Calculated properties

Within a mean-field microkinetic model on optB88-vdW//rev-vdW-DF2 (worse than guessing on published processes), thermal ALD of HfSi from the precursor HfI4 with SiH4 as second and H2 as third reactant on Si-terminated HfSi(210) (axes b < c < a) (doses: 10 Pa for 2 s then 100 Pa for 10 s then 100 Pa for 10 s, with 5 s purges) (remark: this model missed its lab check; no growth of HfSi; that may be false, as this functional puts deposition too far uphill) is found to have a net Hf GPC at 100 °C of 0.00 atoms/nm², a net Si GPC at 100 °C of 0.00 atoms/nm², a net Hf GPC at 200 °C of 0.00 atoms/nm², a net Si GPC at 200 °C of 0.00 atoms/nm², a net Hf GPC at 300 °C of 0.00 atoms/nm² and a net Si GPC at 300 °C of 0.00 atoms/nm².